Simulation summary

When MeOH adsorbed on GaN(0001), with H on three in four of the top Ga atoms (molecularly adsorbed at 0.95 per nm²) is calculated with rev-vdW-DF2//r²SCAN+rVV10 (remark: not checked against measurements; the slab has an unscreened polarization field), the adsorption energy (negative if bound) is -1.30 eV.